First-principles data

We ran PBEsol on the point defect As_Se (site 2 of 9) in a sheet of HfSSe9Sn4 (1 of 18 replaced) (remark: doubtful) and found that its work function is 5.67 eV.
When AgInSn(11-20) surface (R3m) (6.7 Å thick film) is calculated with r2SCAN (remark: doubtful), the work function is 4.13 eV.